Simulation summary

PBEsol run on antifluorite Rb₂Se, (001) biaxial strain, ε = -2.25% finished: theoretical smallest direct gap = 2.252 eV